| formula | symmetry | case | functional | remark | result |
|---|---|---|---|---|---|
| Cs17Pr18AuS36 | P3m1 | - | HSEsol | 4f levels left out | calculated VBM–CBM gap 2.83 eV |
| CdGa2GeAs4 | I-42m | - | DFT (r2SCAN) | - | average volume per atom 24.0 Å³ per atom |
| GePt₄ | Cmmm, no. 65 | - | DFT (r2SCAN) | - | formation energy per atom -0.24 eV/atom |
| Cu₃O₄ | P-1, no. 2 | - | r²SCAN+U+rVV10 | - | density 5.06 g cm⁻³ |
| Fe₂SiTi | Fm-3m, no. 225 | - | DFT (PBEsol) | - | formation energy per atom -0.78 eV/atom |
| AcGe3 | P63/mmc | - | DFT (r2SCAN) | - | magnetic moment per atom 0.00 μ_B/atom |
| AuBiO₂ | C2/c, no. 15 | - | DFT (r2SCAN) | - | magnetic moment per atom 0.00 μ_B/atom |
| Al₂TaTi (101) | I4/mmm, no. 139 | - | DFT (r2SCAN) | - | work function 3.77 eV |
| CsLi11TaSb3S16 | P-1 | - | r²SCAN+rVV10 | - | magnetic moment per atom 0.00 μ_B/atom |
| CaK₂O₄Sn | I-4, no. 82 | - | hybrid DFT (HSE06) | - | magnetic moment per atom 0.00 μ_B/atom |
| LiCr₄Tc(CO)₂₀(C₂HNF₂)₃(CN)F₂ | P1, no. 1 | - | r²SCAN+rVV10 | - | average volume per atom 13.2 Å³ per atom |
| Ca6Bi2S9 | C2/c | no spin | r²SCAN+rVV10 | - | average volume per atom 24.4 Å³ per atom |
| Ge₃MnMoNbZr₃ | Immm, no. 71 | - | DFT (r2SCAN) | - | mean energy for a set of vacant lattice sites 2.54 eV |
| AsMo₃TaW₁₀ | P4mm, no. 99 | - | DFT (r2SCAN) | - | elongation of the Wulff shape 1; Wulff shape flatness 12.44; surface area fraction of the dominant form on the equilibrium crystal shape 87 %; weighted surface energy γ̄ (Wulff shape) 0.61 J m⁻²; equilibrium morphology sphericity 0.39 |
| tin telluride (102) | Pnma, no. 62 | - | DFT (r2SCAN) | - | surface energy γ 0.16 J m⁻² |
| BaLaMgNbO6 | R3 | - | hybrid DFT (HSE06) | - | calculated direct band gap 5.11 eV; calculated band gap with SOC 5.11 eV |
| BeMgP₄Sn₂ (121) | I-4, no. 82 | - | DFT (r2SCAN) | - | surface energy γ 0.87 J m⁻² |
| ReSc₂Si₂ | P4/mbm, no. 127 | - | DFT (r2SCAN) | - | density 6.68 g cm⁻³; crystal binding energy relative to isolated atoms 5.75 eV/atom; DOS at EF 0.388 per eV per atom |
| CaHf₄N₆ | Cmcm, no. 63 | - | DFT (PBEsol) | - | calculated VBM–CBM gap 0.65 eV |
| Cu3Zn2Al3 | R-3m | (10-17) surface | DFT (r2SCAN) | - | surface energy γ 1.05 J m⁻² |
| Fe₂MnNbSn₈ | P422, no. 89 | - | hybrid DFT (HSE06) | - | calculated VBM–CBM gap 0.00 eV |
| PtSbSr | P-6m2, no. 187 | - | r²SCAN+rVV10 | - | density 8.44 g cm⁻³; energy above the convex hull of competing phases 6 meV atom⁻¹; crystal binding energy relative to isolated atoms 4.68 eV/atom; DOS at EF 0.45 per eV per atom |
| calcite-type gallium borate | - | - | hybrid DFT (HSE06) | - | calculated VBM–CBM gap 6.25 eV |
| BaSc4Ru2Sn | Cmcm | compare: mixture | DFT (LDA) | - | LDA equilibrium volume 22.17 Å³ per atom; energy of formation ΔEf (DFT-LDA) -0.580 eV/atom |